First-principles data

Crystal, Space group, Case, Functional, Lattice parameter a [Å], Cell parameter along the c axis [Å], Mass density [g/cm³], ⟨dNN⟩ [Å], Smallest first-neighbour distance of cobalt [Å], Maximum first-shell bond length around cobalt [Å]
Mn2CoPd, P4/mmm, -1% uniaxial strain along [001], PBEsol, 2.935, 5.943, 8.930, 2.518, 2.481, 2.481